formula  space group  method  NN Ag–F separation [Å]  NN Ag–Br separation [Å]
Ag4BrF3  Cmmm  r²SCAN  2.36  2.67